Q: What does optPBE-vdW give for BaMg2AgZn (space group I4mm)?
A: The formation enthalpy is -0.25 eV atom⁻¹.

Q: What does DFT-HSE06 give for ZrV2NbN4 (space group P4/mmm) (remark: not the ground state; doubtful: it includes the strain energy of another functional's geometry)?
A: The formation enthalpy is -1.38 eV atom⁻¹.

Q: What does SevenNet-l3i5 (machine-learned potential) give for AuLiF4 (space group I4/mcm)?
A: The formation enthalpy is -1.72 eV atom⁻¹.

Q: What does DFT-HSE06 give for GaAg6 (space group C2/m)?
A: The formation enthalpy is -0.01 eV atom⁻¹.

Q: What does SevenNet-0 (machine-learned potential) give for NbPO5 (space group P4/nmm)?
A: The formation enthalpy is -2.46 eV atom⁻¹.

Task: estimate the MACE-MPA-0 (machine-learned potential) result for OsCeSi3 (space group I4mm).
Answer: formation enthalpy -0.66 eV atom⁻¹

Task: estimate the DFT (LDA) result for LiNa2Sb (space group P63/mmc).
Answer: formation enthalpy -0.54 eV atom⁻¹

Task: estimate the vdW-DF3-opt1 result for InGa3PAs3 (space group Pmm2).
Answer: formation enthalpy -0.28 eV atom⁻¹

Task: estimate the AM05 result for Zn3BeN2O (space group P4/mmm) (remark: doubtful: it includes the strain energy of another functional's geometry).
Answer: formation enthalpy -0.32 eV atom⁻¹

Q: What does DFT-PBEsol give for CaSrN2H (space group P-1)?
A: The formation enthalpy is -0.66 eV atom⁻¹.

Q: What does r2SCAN+D3(BJ)-ATM+SOC give for CuRu3Ti4 (space group Pmmm)?
A: The formation enthalpy is -0.63 eV atom⁻¹.

Task: estimate the DFT-r2SCAN result for SnCdGe2P4 (space group I-4).
Answer: formation enthalpy 0.05 eV atom⁻¹

Q: What does PET-MAD-S 1.6 (machine-learned potential) give for CaCl2 (space group P42/mnm)?
A: The formation enthalpy is -2.74 eV atom⁻¹.
Measurements on CaCl2 (deformed rutile, Pnnm) find a formation enthalpy of -796 kJ/mol (298 K).

Q: What does DFT-PBEsol give for ordered LiCl0.5I0.5 (space group I-42d)?
A: The formation enthalpy is -1.61 eV atom⁻¹.

Q: What does DFT-HSE06 give for Ca3SiO5 (space group P-43m) (remark: doubtful: two programs disagree under PBEsol)?
A: The formation enthalpy is -3.07 eV atom⁻¹.
In the lab, Ca3SiO5 (phase not stated) shows a formation enthalpy of -688.4 kcal/mol, or -3.317 eV/atom (298 K).

Task: estimate the DFT-PBEsol result for Ag5Cu3 (space group P4/mmm).
Answer: formation enthalpy 0.04 eV atom⁻¹

Task: estimate the LAK result for AlLaH6 (space group Fm-3m).
Answer: formation enthalpy -0.21 eV atom⁻¹

Task: estimate the DFT-HSE06 result for B19 PtV.
Answer: formation enthalpy -0.61 eV atom⁻¹

Task: estimate the DFT (LDA) result for Al3PAs2 (space group Pmm2) (remark: doubtful: it includes the strain energy of another functional's geometry).
Answer: formation enthalpy -0.54 eV atom⁻¹

Q: What does PBEsol+D3(BJ) give for PbLiCa (space group I4/mmm) (remark: doubtful: it includes the strain energy of another functional's geometry)?
A: The formation enthalpy is -0.43 eV atom⁻¹.

Q: What does DFT-PBEsol give for ordered In0.25Ga0.5Al0.25Sb (space group I-4)?
A: The formation enthalpy is -0.10 eV atom⁻¹.

Q: What does rSCAN give for AlAsSiSe (space group P3m1) (remark: doubtful: it includes the strain energy of another functional's geometry)?
A: The formation enthalpy is -0.49 eV atom⁻¹.

Q: What does LAK give for GaAuNi2 (space group Fm-3m)?
A: The formation enthalpy is -0.05 eV atom⁻¹.

Q: What does LAK give for WTa2O8 (space group Cm) (remark: doubtful: it includes the strain energy of another functional's geometry)?
A: The formation enthalpy is -2.92 eV atom⁻¹.